DFT results

DFT-r2SCAN predicts that the (112̄0) surface plane of trigonal YIr₂O₆ (yttrium iridium oxide) (#162) (7.8 Å film) (remark: not the ground state) has a ⟨dNN⟩ of 1.961 angstrom, a separation of the film's two opposite outermost atomic planes of 7.059 angstrom and a closest atom–atom distance of 1.844 angstrom.
DFT-r2SCAN gives the (101) surface of Pt2Ag3 (I4/mmm) (8.3 Å film) a ⟨dNN⟩ of 2.718 angstrom, a separation of the film's two opposite outermost atomic planes of 7.236 angstrom and a closest atom–atom distance of 2.571 angstrom.
DFT-HSE06 predicts that the (112̄0) surface plane of rhombohedral In₂O₃ (indium oxide) (#148) (11.1 Å film) has a ⟨dNN⟩ of 2.085 angstrom, a separation of the film's two opposite outermost atomic planes of 10.33 angstrom and a closest atom–atom distance of 1.993 angstrom.
DFT-r2SCAN gives the tetragonal intermetallic NiAu₂Zn(110) surface (#99) (6.0 Å film) a ⟨dNN⟩ of 2.520 angstrom, a separation of the film's two opposite outermost atomic planes of 4.266 angstrom and a closest atom–atom distance of 2.346 angstrom.